DFT results

clean copper (111) surface, reaction C4H10N* → C4H9* + HN* at a full inhibitor layer of butylamine (bound by BuNH2 → C4H10N* + ½ H2; 6.1 per nm²), 1.48 nm² supercell; transition-state theory on r2SCAN+rVV10 (remark: this method missed its lab check on layers' densities and losses; the product can fall back, so it assumes a further step that takes 1 s; the products may lie far above their lowest places; with estimated vibrations); log10 of the net turnover frequency in s⁻¹ at 150 °C, neglecting competing reactions: -16.6; log10 of the net turnover frequency in s⁻¹ at 250 °C, neglecting competing reactions: -13.4; log10 of the net turnover frequency in s⁻¹ at 350 °C, neglecting competing reactions: -11.3; log10 of the net turnover frequency in s⁻¹ at 450 °C, neglecting competing reactions: -9.7
clean ruthenium (0001) surface, reaction C5H14NSi* + H2O → SiMe3(NMe2) + OH* at a full inhibitor layer of (dimethylamino)trimethylsilane (bound by SiMe3(NMe2) → SiC5H14N* + ½ H2; 1.9 per nm²), 1.57 nm² periodic slab, gas held at 10 Pa; transition-state theory on r2SCAN+rVV10 (remark: this method missed its lab check on layers' densities and losses; the loss may only thin the layer); log10 of the net turnover frequency in s⁻¹ at 150 °C, neglecting competing reactions: -2.7; log10 of the net turnover frequency in s⁻¹ at 250 °C, neglecting competing reactions: -1.8; log10 of the net turnover frequency in s⁻¹ at 350 °C, neglecting competing reactions: -1.2; log10 of the net turnover frequency in s⁻¹ at 450 °C, neglecting competing reactions: -0.7